Formula, Case, Functional, "Signed height from the midplane of the layer, positive above [Å]", QTAIM charge of Hf [e], "Hirshfeld spin population of Hf, N↑ − N↓ [μ_B]", Total magnetic moment [μ_B], Shortest Hf–Se interatomic distance [Å], Shortest Hf–Pt interatomic distance [Å]
"Hf/1T-PtSe₂ monolayer with one upper-face Se monovacancy (one Hf atom, no substrate)", at the transition state for passing through, r2SCAN+rVV10, -2.22, 1.60, 0.45, 0, 2.43, 2.96